rock-salt MgSe in Fm-3m, #225, substitutional silicon impurity at the magnesium site, 1 out of 27; HSE06; substitutional energy 3.38 eV
Sc4P2SbAsO16 in Immm; vdW-DF3-opt1; calculated VBM–CBM gap 1.02 eV
Ti3WGeSi7 in P2, #3, neutral silicon monovacancy (site 5 of 7), periodic cell with 36 atoms; r2SCAN; mean outward displacement of first-shell atoms from the defect site -0.023 Å; greatest distance moved by any host atom 0.127 Å
scheelite-type BaWO4 in I4_1/a, #88, substitutional magnesium impurity at the tungsten site, with 25% magnesium; r2SCAN; total spin moment m_s of the cell 4 μ_B; largest on-site spin moment 0.864 μ_B